Task: estimate the PBE0-D3(BJ)//ωB97X-D3(BJ) result for gaseous LaCl2I (name: dichloroiodolanthanum).
Answer: vertical ionization energy 9.60 eV

Q: What does LAK on r2SCAN geometries give for an O atom (bonded to 2 Ga and 1 Zn; 3.30 Å from the defect) at an O vacancy holding one H (charge -1; as H on metal; the missing O was bonded to 2 In, 1 Ga and 1 Zn; nearest metals In at 1.6 Å, In at 2.0 Å, Zn at 2.2 Å, Ga at 3.3 Å and Ga at 3.4 Å) in a-InGaZnO4 (remark: such values missed their lab check; a learned potential made the glass; metals trap two of the electrons, and in HSE06 such forms are almost never as stable as charge +1)?
A: The quadrupole coupling C_Q of ¹⁷O is 5.16 MHz.